First-principles data

* Rb2Ag(SCN)3 [P21/c]: r2SCAN meta-GGA r2SCAN gap without SOC 3.54 eV